DFT results

r²SCAN predicts that Mg$_{21}$Sr$_{5}$Ge$_{15}$ [#83] has a crystallographic density D$_{x}$ of 3.66 g cm⁻³, a decomposition energy ΔE$_{d}$ (compound minus competing phases) of 36 meV per atom, a cohesion energy of 2.94 eV/atom and a Fermi-level density of states of 0.05 per eV per atom. r²SCAN gives SnLa$_{3}$N [#166] a crystallographic density D$_{x}$ of 6.78 g cm⁻³, a decomposition energy ΔE$_{d}$ (compound minus competing phases) of 26 meV per atom, a cohesion energy of 5.09 eV/atom and a Fermi-level density of states of 0.68 per eV per atom. r2SCAN+rVV10 gives MgK$_{2}$P$_{2}$S$_{6}$ [#14] a crystallographic density D$_{x}$ of 2.15 g cm⁻³, a decomposition energy ΔE$_{d}$ (compound minus competing phases) of 13 meV per atom and a cohesion energy of 3.68 eV/atom. r²SCAN gives AlW$_{4}$ [#87] a crystallographic density D$_{x}$ of 16.18 g cm⁻³, a decomposition energy ΔE$_{d}$ (compound minus competing phases) of 61 meV per atom, a cohesion energy of 7.10 eV/atom and a Fermi-level density of states of 0.44 per eV per atom.